trigonal SnGeTiO$_{6}$ [P312] by SOGGA11 => heat of formation -1.7 eV per atom
Sn2Si3 [R-3m] by PET-OMAD-S (machine-learned potential) => heat of formation 0.1 eV per atom